Computed values

At the r²SCAN+rVV10 level, the reaction [C2H5O]* + Hf(NMe2)4 → NMe2* + [C2H5O]Hf(NMe2)3 (Hf(NMe2)4 = tetrakis(dimethylamido)hafnium) at a full inhibitor layer of ethanol (bound by EtOH → C2H5O* + ½ H2; 4.7 per nm²), less one molecule per cell, on bare Cu(111) (1.48 nm² cell) (remark: not checked against measurements; from a constrained structure, not a true saddle; the top may be a constrained point on the way into the layer) shows a transition-state energy (relative to the separated reactants) of -0.36 eV and an activation barrier (from the adsorbed state) of 0.63 eV.
According to optB88-vdW//r²SCAN+rVV10, the reaction [C4H9S]* + Ru(EtCp)(dmpd) → dmpd* + [C4H9S]Ru(EtCp) (Ru(EtCp)(dmpd) = (2,4-dimethylpentadienyl)(ethylcyclopentadienyl)ruthenium) at a full inhibitor layer of butanethiol (bound by BuSH → C4H9S* + ½ H2; 5.6 per nm²), less one molecule per cell, on pristine (100) surface of TiN (simulation cell cross-section 1.78 nm²) (remark: not checked against measurements; from a constrained structure, not a true saddle; the reference layer relaxed to a lower form) has a transition-state energy (relative to the separated reactants) of 5.10 eV.